AlN | derived from r2SCAN and from the RPA on formation and cohesion (on r2SCAN's orbitals) | excess of the RPA's formation energy over the functional's 0.02 eV per atom